Calculated properties

1. SrPtAl2 (R-3m, no. 166), (11-20) face, 10.8 Å slab: SOGGA (remark: doubtful) density of states within about 0.2 eV of the Fermi energy 0.685 states/eV per atom
2. NbMoSe4 (Pmma): BEEF-vdW volume per atom 22.7 Å^3/atom
3. CoTe2 (C2/m), (100) surface, 9.6 Å film: r²SCAN+rVV10 work function φ 4.96 eV
4. Ba2CaS3 (Immm, no. 71), (100) face, 8.6 Å slab: LDA (remark: doubtful: it includes the strain energy of another functional's geometry) surface energy σ 0.80 J/m2
5. Mg6SSe5 (C2/m, no. 12): PBEsol volume per atom 19.7 Å^3/atom
6. Sc3RuGa2Al3 (P-62m, no. 189): HSEsol density of states within about 0.2 eV of the Fermi energy 0.399 states/eV per atom
7. RbAgInCl6 (C2, no. 5): r²SCAN+D3(BJ)-ATM ΔEf -1.33 eV per atom
8. TaV3Te8 (P-6m2, no. 187), substitutional As on the Te site (As_Te) (site 4 of 4), sublattice concentration 1/24: rVV10 substitution energy E_sub 0.48 eV
9. In2Ga3Al2P7 (R3m, no. 160), substitutional Ge on the Al site (Ge_Al) (site 1 of 2), doped with 16.7% germanium: r2SCAN lattice constant a 3.960 angstrom, unit cell dimension c 67.77 angstrom, mean distance between the dopant and its 4 nearest neighbours 2.443 angstrom, relative change in mean atomic volume 0.236 %
10. Sc5As4Se (Immm, no. 71): PBEsol density of states within about 0.2 eV of the Fermi energy 0.208 states/eV per atom, Voigt–Reuss–Hill shear modulus 60.67 GPa, VRH-averaged elastic modulus E 149.3 GPa, Poisson's ratio νH in the Hill approximation 0.230, isotropic aggregate VP 5.847 km/s, transverse wave speed cT in a polycrystalline solid 3.461 km/s
11. NaAgZnCdIn2S6 (Pm): LDA (remark: doubtful: it includes the strain energy of another functional's geometry) NaAgCd2In2S6–NaAgZn2In2S6 mixing energy (Pm endmembers as reference) 1.367 meV atom⁻¹
12. La2YIn3Te6 (C2/m), (010) surface, 6.7 Å film: r2SCAN theoretical direct gap Eg,dir 0.660 eV
13. copper stannate (CuSnO3) (Pmma, no. 51): MACE-MPA-0 (machine-learned potential) (remark: doubtful: it includes the strain energy of another functional's geometry) ΔEf -1.14 eV per atom
14. MgGeP2O8 (C2/m, no. 12), neutral H in an interstitial position (H_i), periodic cell with 48 atoms: HISS (remark: doubtful) theoretical widest band gap in the vicinity of the Fermi level 5.478 eV, net spin magnetization integrated over the cell 1 μ_B, highest spin magnetic moment among all atomic sites 0.146 μ_B
15. Ca2Cu3Al (P63/mmc, no. 194): r2SCAN bulk modulus K 66 GPa
16. MnCo3B2 (Fmm2, no. 42): PBEsol volume per atom 8.6 Å^3/atom